Computed values

HSE06 hybrid DFT predicts that Sr2AsI (R-3m) has a density ρ of 4.311 g/cm^3, an avg. NN distance r$_{NN}$ of 3.207 Å, a unit-cell parameter a of 4.618 Å, a lattice constant c of 23.60 Å and a mean distance d$_{avg}$ of the 6 nearest atoms from the I site of 3.574 Å.

r2SCAN meta-GGA predicts that MoCo3 (R-3m) has a density ρ of 9.994 g/cm^3, an avg. NN distance r$_{NN}$ of 2.477 Å, a unit-cell parameter a of 5.047 Å, a lattice constant c of 18.49 Å and a mean distance d$_{avg}$ of the 12 nearest atoms from the Mo site of 2.530 Å.